DFT results

IrSn2 (Fm-3m), As substituting for Sn, 1 in 16 by SOGGA (remark: doubtful: it includes the strain energy of another functional's geometry) → energy of substitution 0.40 eV
MgCuP (F-43m), (110) surface, 4.1 Å film by r2SCAN meta-GGA → electron affinity (EA) 2.84 eV
Zr2AuC (Cmcm, orthorhombic) by r2SCAN+SOC (remark: doubtful: it includes the strain energy of another functional's geometry) → formation energy -0.89 eV atom⁻¹
Rh2AgSn2(100) surface (P4/mbm, tetragonal), t_film = 11.3 Å by HSE06 hybrid DFT (remark: doubtful: it includes the strain energy of another functional's geometry) → γ_surf 1.62 J/m²
Ru4RhNi (P3m1) by r2SCAN meta-GGA → lattice parameter a 2.683 angstrom, unit-cell edge length c 12.62 angstrom, mass density 11.94 g/cm³, average distance from each atom to its closest neighbor 2.586 angstrom, minimum interatomic distance 2.535 angstrom
Zr5Cu2Al(100) surface (I4/mmm, tetragonal), t_film = 4.3 Å by DFT (PBEsol) → density of states within about 0.2 eV of the Fermi energy 1.122 states/eV per atom
VPd5 (Cmmm), (010) surface, 22.8 Å film by r2SCAN meta-GGA → density of states within about 0.2 eV of the Fermi energy 0.960 states/eV per atom, spin polarization P close to the Fermi level 42.52 %, maximum spin magnetic moment on a single atom 1.606 Bohr magnetons
Ba2Sr2Au2O (I4/mmm) by HSE06 hybrid DFT → density of states within about 0.4 eV of the Fermi energy 0.410 states/eV per atom
VSe5, sheet by r2SCAN meta-GGA → lattice parameter a 3.585 angstrom, length of lattice vector b 12.05 angstrom, thickness excluding van der Waals radii 4.842 angstrom
HfZrTi2C2N2 (C2/m, monoclinic) by DFT (PBEsol) → bulk modulus K 262 GPa
Si2N2O (disilicon dinitride oxide) (Cmc2_1, orthorhombic), Nb_{Si} center, substituted fraction x = 1/16 by HISS → calculated gap between the highest occupied and lowest unoccupied levels 3.021 eV, net spin magnetisation per cell 1 Bohr magnetons
Sc3BiTe2(110) surface (I4/mmm, tetragonal), t_film = 11.7 Å by DFT-LDA → E_vac − EF 3.89 eV
La4N2O(11-20) surface (R-3m, rhombohedral), t_film = 3.6 Å by r2SCAN meta-GGA → calculated band gap 0.00 eV
SrZnBiH (P3m1, trigonal), V_{Sr}^0 center, 36-site supercell, all Δμ = 0 relative to the elemental phases by PET-OMat-S (machine-learned potential) → ΔEf 3.37 eV
ReSTe (P-1, triclinic), freestanding sheet, 3 layers thick by rVV10 → electron affinity (EA) 4.28 eV
TiNbMoAl (P4mm) by r2SCAN+SOC → density of states within about 0.4 eV of the Fermi energy 0.529 states/eV per atom
TiSn3S8 (P2/m, monoclinic), freestanding sheet, 2 layers thick by HSE06+D3 → ionization energy 7.06 eV
Cs2SeCl6 (cesium hexachloroselenate) (Fm-3m, cubic), (110) surface plane, t_film = 7.3 Å by MS0 → ionization energy 6.85 eV
Rb4AuBr3 (Cmmm, orthorhombic), O_{i}^0 center, 32-site supercell, all Δμ = 0 relative to the elemental phases by r2SCAN+rVV10 → ΔEf -1.12 eV
Zr4AlAs(101) surface (P4/mcc, tetragonal), t_film = 4.2 Å by HSE06 hybrid DFT → density of states within about 0.2 eV of the Fermi energy 0.834 states/eV per atom
Fe4CoPt3(100) surface (I4/mmm, tetragonal), t_film = 7.5 Å by HISS (remark: doubtful: it includes the strain energy of another functional's geometry) → γ_surf 1.72 J/m²
ScAl5N6 (P3m1, trigonal), N_{i}^0 center, 48-atom simulation cell by HSE06 hybrid DFT → calculated width of the largest electronic gap close to EF 1.492 eV, calculated gap between the highest occupied and lowest unoccupied levels 1.394 eV, net spin magnetisation per cell 1 Bohr magnetons, maximum spin magnetic moment on a single atom 0.284 Bohr magnetons
NbRuP(001) surface (Pnma, orthorhombic), t_film = 10.7 Å by HSE06 hybrid DFT (remark: doubtful: it includes the strain energy of another functional's geometry) → γ_surf 2.97 J/m²
Mg6ZnAl (P-6m2, hexagonal), V_{Zn}^0 center, 48-atom simulation cell by HSE12s → density of states within about 0.4 eV of the Fermi energy 0.331 states/eV per atom
Ga2AlBAs4(11-20) surface (R3m, rhombohedral), t_film = 7.7 Å by r2SCAN meta-GGA → ionization energy 5.31 eV
NiS2 (nickel disulfide), slab model of the (100) surface, roughly 9 angstroms thick by SOGGA → calculated band gap 0.00 eV
Ag2Cu4Al (R3m, rhombohedral), Ni_{Cu} center (site 3 of 4), 25% Ni doping by r2SCAN meta-GGA (remark: doubtful) → net spin magnetisation per cell 0.474 Bohr magnetons, maximum spin magnetic moment on a single atom 0.489 Bohr magnetons
paramontroseite vanadium dioxide(100) surface, t_film = 13.9 Å by DFT (PBEsol) → density of states within about 0.2 eV of the Fermi energy 0.400 states/eV per atom, spin polarization P close to the Fermi level 95.63 %, maximum spin magnetic moment on a single atom 0.932 Bohr magnetons
Ge2O3 (R-3, rhombohedral) by r2SCANh → median optical excitation energy 9.005 eV
ScZrIn (P63/mmc), (10-10) surface, 8.6 Å film by DFT (PBEsol) → E_vac − EF 3.69 eV
GeSiC (I-4m2, tetragonal), P_{Si} center, substituted fraction x = 1/10 by HSE06 hybrid DFT → density of states within about 0.4 eV of the Fermi energy 0.094 states/eV per atom
Ag2TeI6 (P-31m, trigonal), freestanding sheet, 1-layer by r2SCAN+D3(BJ) → formation energy -0.37 eV atom⁻¹